Simulation summary

Compound; Space group; Method; Remark; net magnetic moment μ [μB/atom]
Sc₄AlB₄N₃; No. 166; PBEsol; -; 0.0
Sc₂TiB₅; No. 63; r²SCAN; -; 0.0
YNb₃O₆; No. 193; r²SCAN; -; 0.0
V3PtN; Pm-3m; r²SCAN; -; 0.0
GeSi₅; No. 55; r²SCAN; -; 0.0
MgCd₂As₂; No. 142; r²SCAN; -; 0.0
Zn₂Ru₅Te₁₂; No. 31; r²SCAN+rVV10; -; 0.0
V₂Fe₄GeSi; No. 166; r²SCAN; -; 0.0
BaCa₂SbN; No. 194; r²SCAN; -; 0.0
MgHfO₂F₂; No. 65; r²SCAN; -; 0.0
Os₂GeP₂S; No. 6; HSE06; -; 0.0
SmMnB₄; No. 65; r²SCAN; 4f moments left out; 0.0
In₂AlAsSe₃; No. 17; r²SCAN+rVV10; -; 0.0
Be2SiS4; I-4; r²SCAN; -; 0.0
YBeB; No. 187; r²SCAN; -; 0.1
Ti2WO6; Cm; r²SCAN+U; -; 0.0
Tb₂GeH₃; No. 63; r²SCAN; 4f moments left out; 0.0
LiIn₃AlAs₃Se₂; No. 44; r²SCAN+rVV10; -; 0.0
Sb₂Se₃; No. 12; r²SCAN+rVV10; -; 0.0
Ge₂IrO₆; No. 136; r²SCAN; the magnetic order is undecided; 0.0
BeSi4O9; Cccm; HSE06; -; 0.0
HfNiSi; No. 62; r²SCAN; -; 0.0
Al₆(C₃H₈N₆)F₂₀·2H₂O; No. 42; r²SCAN+rVV10; -; 0.0
SnGe₂O₆; No. 136; HSE06; -; 0.0